Calculated properties

Calculations on gaseous GeCl3(hfac) (name: trichloro(hexafluoroacetylacetonato)germane) with ωB97M-V//ωB97X-D3(BJ) yield a C 2p AO contribution to the ionized MO (vertical ionization) of 57 %, an O 2p AO contribution to the ionized MO (vertical ionization) of 34 %, an ionized-orbital character not attributable to occupied free-atom shells (vertical ionization) of 4 % and a √⟨r²⟩ of the orbital emptied upon vertical ionization of 1.8 Å.